Calculated properties

At the r²SCAN level, GeSiCSn (space group P3m1) shows a density of states within about 0.2 eV of the Fermi energy of 0.171 states/eV per atom.
According to optB88-vdW, Sn1 Te4 W1 (space group No. 156) has a density of states within about 0.2 eV of the Fermi energy of 0.522 states/eV per atom.
According to GGA-PBEsol, Hf1 N3 Ti1 Zr1 (space group No. 44) has a density of states within about 0.2 eV of the Fermi energy of 0.373 states/eV per atom.
At the GGA-PBEsol level, FePtPdNi (space group Pmmm) shows a density of states within about 0.2 eV of the Fermi energy of 0.847 states/eV per atom, an average Fermi velocity of 3.064 10⁵ m/s, a spin polarization P close to the Fermi level of -56.36 % and a maximum local spin moment of 3.094 μB.
According to DFT-LDA, Nb1 Se1 Te1 (space group No. 187) has a density of states within about 0.2 eV of the Fermi energy of 1.070 states/eV per atom.
At the PBE+D3(BJ) level, Co1 H3 Sn1 (space group No. 63) (-1.5% uniaxial strain parallel to [001]) shows a density of states within about 0.2 eV of the Fermi energy of 0.389 states/eV per atom, a strain-induced change in total energy of 0.718 meV/atom and an applied uniaxial stress (σ > 0 for tension) of -1.377 GPa.
According to GGA-PBE, Ag1 Cu1 Eu2 P2 (space group No. 187) (remark: doubtful) has a density of states within about 0.2 eV of the Fermi energy of 0.127 states/eV per atom and a spin polarization P close to the Fermi level of 79.68 %.
According to GGA-PBEsol, Cr1 Hf2 N5 Nb2 (space group No. 160) ((0001) plane strained biaxially by -3%) has a density of states within about 0.2 eV of the Fermi energy of 0.319 states/eV per atom, a maximum local spin moment of 2.127 μB, a strain-induced change in total energy of 30.83 meV/atom and a ⟨σ∥⟩ (tension positive) of -16.20 GPa.
At the GGA-PBE level, N1 Ti1 shows a density of states within about 0.2 eV of the Fermi energy of 0.429 states/eV per atom and an average Fermi velocity of 6.964 10⁵ m/s.
According to WC, PtCuAl2 (space group P4mm) has a density of states within about 0.2 eV of the Fermi energy of 0.256 states/eV per atom and an average Fermi velocity of 8.432 10⁵ m/s.
At the GGA-PBEsol level, Cu1 Rh1 (space group No. 65) (3 GPa) shows a density of states within about 0.2 eV of the Fermi energy of 1.247 states/eV per atom and an average Fermi velocity of 3.503 10⁵ m/s.
According to GGA-PBE, Co1 Ni1 V6 (space group No. 200) (+3% uniaxial strain parallel to [001]) has a density of states within about 0.2 eV of the Fermi energy of 1.065 states/eV per atom.
According to GGA-PBE, Ge1 Si1 Ta1 (space group No. 123) (cell parameters taken from WGeSi) has a density of states within about 0.2 eV of the Fermi energy of 0.250 states/eV per atom.
At the DFT-LDA level, Ge2 Sb1 Te5 V1 (space group No. 156) shows a density of states within about 0.2 eV of the Fermi energy of 0.462 states/eV per atom, a spin polarization P close to the Fermi level of 92.48 % and a maximum local spin moment of 2.024 μB.
According to GGA-PBEsol, C15 Laves phase BaPd2 (space group Fd-3m) (remark: doubtful) has a density of states within about 0.2 eV of the Fermi energy of 0.234 states/eV per atom.
At the GGA-PBEsol level, Co2 Fe1 Sn3 (space group No. 65) shows a density of states within about 0.2 eV of the Fermi energy of 1.043 states/eV per atom, a spin polarization P close to the Fermi level of -59.55 % and a maximum local spin moment of 1.414 μB.
According to DFT-LDA, Co1 Ge1 Mo1 (space group No. 189) has a density of states within about 0.2 eV of the Fermi energy of 1.429 states/eV per atom, a spin polarization P close to the Fermi level of -10.66 % and a maximum local spin moment of 0.381 μB.
At the GGA-PBEsol level, ordered PdNiGe0.5Si1.5 (space group No. 6) (+1% biaxial (001) strain at constant perpendicular cell length) shows a density of states within about 0.2 eV of the Fermi energy of 0.327 states/eV per atom, a strain-induced change in total energy of 3.118 meV/atom and a ⟨σ∥⟩ (tension positive) of 3.676 GPa.
According to GGA-PBE, B2 ZrRu (space group Pm-3m) has a density of states within about 0.2 eV of the Fermi energy of 0.307 states/eV per atom and an average Fermi velocity of 6.960 10⁵ m/s.
According to GGA-PBEsol, ordered CdSe0.25S0.75 (space group No. 221) (remark: doubtful) has a density of states within about 0.2 eV of the Fermi energy of 0.075 states/eV per atom.
At the GGA-PBE level, Co2 Ir1 (space group No. 164) (-1.2% uniaxial strain parallel to [0001]) (remark: not the ground state) shows a density of states within about 0.2 eV of the Fermi energy of 1.296 states/eV per atom, an average Fermi velocity of 3.254 10⁵ m/s, a spin polarization P close to the Fermi level of -16.14 % and a maximum local spin moment of 1.642 μB.
At the r2SCAN+rVV10 level, Br2 In1 Nb1 P2 (space group No. 10) (remark: doubtful) shows a density of states within about 0.2 eV of the Fermi energy of 0.438 states/eV per atom.
According to TPSS, LaYGa2S6 (space group P4/mmm) has a density of states within about 0.2 eV of the Fermi energy of 0.208 states/eV per atom.
According to PW91, Ag1 Cu1 Ir1 (space group No. 156) (cell parameters taken from CoAgCu) has a density of states within about 0.2 eV of the Fermi energy of 0.670 states/eV per atom.